Calculated properties

According to LAK + Boltzmann transport with a constant mean free path, BaCu2Ga (R-3m) (r2SCAN structure) (remark: the same calculation in r2SCAN missed its lab check; so anisotropic that a polycrystal's value can lie far from the mean) has an apparent carrier concentration from the magnitude of the mean Hall coefficient at 295 K of 3.91 ×10²² cm⁻³ and a μH(295 K) per nm of mean free path of 1.10 cm² V⁻¹ s⁻¹.

At the r²SCAN + Boltzmann transport with a constant mean free path level, PtYAs (#194) (r2SCAN-optimized geometry) (remark: this method missed its lab check; the bands' parts of the mean Hall coefficient nearly cancel, so unequal scattering could change even its sign; so anisotropic that a polycrystal's value can lie far from the mean) shows an apparent carrier concentration from the magnitude of the mean Hall coefficient at 295 K of 2.32 ×10²² cm⁻³ and a μH(295 K) per nm of mean free path of 0.867 cm² V⁻¹ s⁻¹.

At the PBEsol + Boltzmann transport with a constant mean free path level, SrPd2Bi2 (P4/nmm) (r2SCAN structure) (remark: the same calculation in r2SCAN missed its lab check; without dispersion, so weakly bound layers or chains may lie too far apart; so anisotropic that a polycrystal's value can lie far from the mean) shows an apparent carrier concentration from the magnitude of the mean Hall coefficient at 295 K of 2.10 ×10²² cm⁻³ and a μH(295 K) per nm of mean free path of 1.55 cm² V⁻¹ s⁻¹.

At the HSE06 + Boltzmann transport with a constant mean free path level, Chevrel-phase Mo6TlS8 (r2SCAN-optimized geometry) (remark: the same calculation in r2SCAN missed its lab check) shows an apparent carrier concentration from the magnitude of the mean Hall coefficient at 295 K of 0.759 ×10²² cm⁻³ and a μH(295 K) per nm of mean free path of 2.11 cm² V⁻¹ s⁻¹.